DFT results

hybrid DFT (HSE06) predicts that a substitutional P at the Si dangling-bond site (three N neighbours) near the interface between Si3N4 and the polar faces of Al0.25Ga0.75N (5.1 Å into amorphous Si3N4 from interface 2 (N face, (000-1), of Al0.25Ga0.75N)) (remark: one site in one model; not checked against measurements) has a passivation reaction energy (negative if exothermic) exchanging atoms with black P and Si (Fermi level at mid-gap of Al0.25Ga0.75N) of -0.22 eV.